Calculated properties

We ran DFT-HSE06 on MoBr$_{4}$ in C2/m and found that its total magnetic moment per atom is 0.20 μB per atom.
When Sn$_{2}$Cd$_{4}$S$_{3}$Te$_{3}$ in P3m1 is calculated with PET-OMAD-S (machine-learned potential), the heat of formation is -0.36 eV per atom.
We ran DFT-PBEsol on w-InN ((0001)-plane biaxial strain: +0.75%) and found that its E$_{strained}$ − E$_{unstrained}$ is 1.231 meV/atom and its direction-averaged in-plane stress σ$_{ip}$ (positive for tension) is 1.817 GPa.
When Ag$_{2}$MgGeS$_{4}$ in I$\bar{4}$2m is calculated with TASK, the hole effective mass m$_{h}$* harmonically averaged over directions is 0.689 m_0.
We ran MACE-MPA-0 (machine-learned potential) on AcOH in R$\bar{3}$m and found that its K$_{0}$ is 58 GPa.
We ran DFT-PBEsol on PuGa3 in Pm-3m and found that its near-Fermi-level density of states (DOS, window half-width ≈ 0.4 eV) is 1.090 states/eV per atom.
When CrBaS$_{2}$ in P4/nmm is calculated with DFT-PBEsol, the a-axis lattice constant is 4.534 angstrom, the c is 8.935 angstrom, the theoretical density is 4.582 g/cm3 and the average nearest-neighbour interatomic distance is 2.540 angstrom.
When Hf5Al2C3 in R-3m is calculated with vdW-DF-C09, the cell volume per atom is 15.6 Å3/atom.
When Cr$_{3}$V$_{2}$ in I4/mmm is calculated with r²SCAN-L, the cell volume per atom is 12.0 Å3/atom.
When Hf$_{2}$In$_{2}$O$_{7}$ in C2/m is calculated with MACE-MPA-0 (machine-learned potential), the cell volume per atom is 15.6 Å3/atom.
We ran DFT-r2SCAN on BiGaIr2Nb2 in No. 122 and found that its K$_{0}$ is 176 GPa.
When SrCs$_{2}$Te$_{2}$ in Ibam is calculated with DFT-HSE06, the calculated band gap E$_{g}$ is 2.74 eV.
When Ni$_{3}$Sr$_{4}$P in Pmm2 is calculated with DFT-r2SCAN, the theoretical density is 4.485 g/cm3, the average nearest-neighbour interatomic distance is 2.631 angstrom, the a-axis lattice constant is 4.176 angstrom, the unit-cell parameter b is 4.526 angstrom, the c is 10.92 angstrom and the mean distance between the Ni site and its first-shell neighbors is 2.766 angstrom.
When 3R-WS$_{2}$ (+1.5% uniaxial strain parallel to [1$\bar{1}$00]) is calculated with SevenNet-l3i5+D3(BJ) (machine-learned potential), the E$_{strained}$ − E$_{unstrained}$ is 1.943 meV/atom and the σ (uniaxial, tension positive) is 2.395 GPa.
When GaCoGe in P4/nmm ((001)-plane biaxial strain: +1.2%) is calculated with rSCAN, the near-Fermi-level density of states (DOS, window half-width ≈ 0.2 eV) is 0.312 states/eV per atom, the spin polarization near E$_{F}$ is 10.99 % and the maximum local spin moment is 0.733 Bohr magnetons.
When VTl$_{2}$Cl$_{5}$Br in I4mm is calculated with DFT-HSE06, the maximum local spin moment is 1.239 Bohr magnetons.